the reaction Co(cyclo[C(CHCH3)CHCHCHCH])(EtCp)* → Co(EtCp)* + cyclo[C(CHCH3)CHCHCHCH]* on Si-terminated CoSi2(111) precovered with 16.1 Si per nm², 1.49 nm² cell by rev-vdW-DF2 (remark: this method puts whole depositions too far uphill) => energy change of the surface reaction, each species adsorbed on its own -1.30 eV
the reaction CH3C* + O* → CH2C* + OH* on Ir(100) by RPBE//rev-vdW-DF2 (remark: not checked against measurements) => energy change of the surface reaction, each species adsorbed on its own 0.17 eV
*SiClCH3 → *SiCH3 + *Cl on the Si/Ti-terminated Ti5Si3(0001) facet by rev-vdW-DF2 (remark: not checked against measurements; the program warned about an electronic state) => energy change of the surface reaction, each species adsorbed on its own -1.11 eV
pristine (111) facet of bixbyite-phase In2O3, etch step *OH + *OH → *O + H2O(g) (H2O forming from OH and a neighbouring OH; once the site has reacted with 2 HF), 1.78 nm² surface cell by r2SCAN+rVV10 (remark: not checked against measurements; the initial surface may have a lower form) => ΔE_rxn (to separated products) 2.84 eV
conversion of the ring species cyclo[CH2CHCHCH2CHCHCHCH]* to cyclo[CH2CHCHCHCHCHCHCH]* with release of H* onto Rh(100) by r2SCAN+rVV10//rev-vdW-DF2 (remark: not checked against measurements) => energy change of the surface reaction, each species adsorbed on its own -0.57 eV
clean Ge(001)-(2×1) apart from the reaction site, reaction Cl* + H* → HCl(g) (recombinative desorption) at facing atoms of two dimer rows (Ge-Cl and Sn-H), 2.56 nm² surface cell by r2SCAN+rVV10 (remark: not checked against measurements) => ΔE_rxn (separated products) 1.25 eV, reaction energy to the adsorbed products, before desorption 0.91 eV, energy of desorption of the gaseous product 0.35 eV
Ge(111) terminated with one H per outermost Ge atom, etch step (*Ge)2GeI2 → the surface without it + GeI2(g) (GeI2 leaving; once the site has reacted with 1 HI), 1.25 nm² surface cell by RPBE//r2SCAN+rVV10 (remark: not checked against measurements; the product is barely a minimum) => reaction energy to the adsorbed products, before desorption 0.70 eV
Si(100)-(2×1), with one Cl on each dimer atom, etch step (*Si)2(*SiCl)CCl + Cl(g) → (*Si)(*SiCl)CCl2 + *Si• (Cl• breaking the C-Si back bond, from the C side; C in place of the reacting Si atom), 1.18 nm² cell by rev-vdW-DF2//r2SCAN+rVV10 (remark: not checked against measurements; other bonds change too; without the halogen atom's spin-orbit coupling) => reaction energy referenced to the separated reactants -1.30 eV
CH3CH(CH3)NH2* → CH3CH(CH3)NH* + H* on Al/Cu-terminated θ-CuAl2(101) by rev-vdW-DF2 (remark: not checked against measurements) => energy change of the surface reaction, each species adsorbed on its own -0.26 eV
the reaction RuF5* → RuF4* + F* on Al-terminated RuAl(100) precovered with 5.6 CH3 per nm², 1.07 nm² cell by RPBE//rev-vdW-DF2 (remark: this method puts whole depositions too far uphill; the layer rearranges into a higher form than its reference, and a lower one may exist) => energy change of the surface reaction, each species adsorbed on its own -1.49 eV
HfSiO4 in the amorphous state, reaction Hf-O + CH3OH → Hf-OCH3 + H-O of one molecule with one Hf-O bond, attack on Hf bonded to 6 O, cleaving one 1.87 Å bond to O that bridges 2 Hf at 149°, site chosen for low product energy by rev-vdW-DF2 on r2SCAN+rVV10 geometries (remark: the same calculation in r2SCAN+rVV10 missed its lab check on reaction energies; a learned potential made the glass; other bonds change too; the search is unsure in glasses with a metal; the attacked bond doesn't fully break) => overall reaction energy from the free gas molecule and guest-free glass to the product (negative if downhill) -1.20 eV
SiBr3CH3* dissociation to SiBr2CH3* and Br* on Mo/Si-terminated t-MoSi2(110) by r2SCAN+rVV10//rev-vdW-DF2 (remark: not checked against measurements) => energy change of the surface reaction, each species adsorbed on its own -0.45 eV
cleavage of hydrogen from surface-bound AlH(CH3)2Cl, with Al(CH3)2Cl and H both staying adsorbed, on Ni2Al3(10-11) terminated by aluminum by r2SCAN+rVV10//rev-vdW-DF2 (remark: this method puts whole depositions too far uphill) => energy change of the surface reaction, each species adsorbed on its own -0.04 eV
InGaZnO4 in the amorphous state, reaction Zn-O + CH3OH → Zn-OCH3 + H-O of one molecule with one Zn-O bond, average of 3 typical bonds by r2SCAN on r2SCAN+rVV10 geometries (remark: the same calculation in r2SCAN+rVV10 missed its lab check on reaction energies; a learned potential made the glass; the search is unsure in glasses with a metal; many such bonds gave no path; at some sites the attacked bond doesn't fully break; at some sites it includes a lasting rearrangement of the glass) => overall reaction energy from the free gas molecule and guest-free glass to the product (negative if downhill) 2.75 eV
SiH2CH2CHCH2(ads) → CH2CHCH2(ads) + SiH2(ads) on NiSi(010) (Ni–Si termination, axis order b < a < c) by optB88-vdW//rev-vdW-DF2 (remark: not checked against measurements) => energy change of the surface reaction, each species adsorbed on its own 0.01 eV
OH-terminated α-cristobalite SiO2(101) with 4.9 OH nm⁻² as single silanols, reaction O-AlMeCl* + H → O-AlMe* + HCl (ligand's removal by a hydrogen atom; following O-H* + AlMe2Cl → O-AlMeCl* + CH4; the grafted Al is bonded to one O and one OH of the surface), 1.63 nm² supercell by r2SCAN+rVV10 (remark: not checked against measurements) => final-state energy with the by-product desorbed, referenced to the isolated reactants 1.03 eV, energy change on going from infinitely separated reactants to surface-bound products, before any desorb 0.72 eV, volatile by-product desorption energy 0.31 eV
CH3OH* → CH3* + OH* on CO/Ru(0001) (CO precoverage = 9.8 nm⁻²), surface cell area 1.02 nm² by rev-vdW-DF2 (remark: not checked against measurements) => energy change of the surface reaction, each species adsorbed on its own -0.30 eV
the reaction HF* → F* + H* on Si-terminated tetragonal WSi2(112) precovered with 12.1 F per nm², 1.24 nm² cell by RPBE//rev-vdW-DF2 (remark: not checked against measurements; the surface itself rearranges; an adsorbed state may be short-lived; the layer has a lower arrangement that the search missed; the search may have missed a lower arrangement of the layer; may include a further rebuilding of the surface) => energy change of the surface reaction, each species adsorbed on its own -0.84 eV
amorphous GeSe2, reaction Ge-Se + HBr → Ge-Br + H-Se of one molecule with one Ge-Se bond, at one 2.65 Å bond picked as typical, with the attacked Ge bonded to 3 Se, and the leaving Se to 3 Ge at angles of 97° and 105° to the bond by r2SCAN+rVV10 (remark: this method missed its lab check on reaction energies; a learned potential made the glass; the attacked bond doesn't fully break) => overall reaction energy from the free gas molecule and guest-free glass to the product (negative if downhill) 0.69 eV
dissociation of adsorbed CH3N(CH2)CH2 into adsorbed CH2N(CH2)CH2 and H on Pt(111) by RPBE//rev-vdW-DF2 (remark: not checked against measurements) => energy change of the surface reaction, each species adsorbed on its own -0.20 eV
the reaction CH3OH* → CH2OH* + H* on Mo(110) precovered with 3.6 PF3 per nm², 1.12 nm² cell by rev-vdW-DF2 (remark: not checked against measurements) => energy change of the surface reaction, each species adsorbed on its own -0.43 eV